| Crystal | Symmetry | Case | Functional | Remark | Result |
|---|---|---|---|---|---|
| ordered Ca$_{2}$Si$_{0.5}$Ge$_{0.5}$(101) surface | P4/mmm | slab thickness = 4.1 Å | PBE0@PBE | - | ionization potential (IP) 3.28 eV |
| CdS | Imm2 | In on the Cd site, biaxial ε$_{∥}$ = -1% on (110), doping level 1/16 | WC | doubtful: it includes the strain energy of another functional's geometry | ΔE$_{sub}$ 0.69 eV |
| ordered Sn$_{0.5}$Ge$_{0.25}$Si$_{0.25}$(11-20) surface | R3m | film thickness: 6.4 Å, termination: H | r²SCAN | doubtful: it includes the strain energy of another functional's geometry | excess energy per unit surface area vs. the bulk and free H$_{2}$ molecules 0.151 J/m^2 |
| Zr$_{2}$TiNbN$_{4}$ | C2/m | - | PET-MAD-S 1.6 (machine-learned potential) | - | atomic volume 11.1 Å³/atom |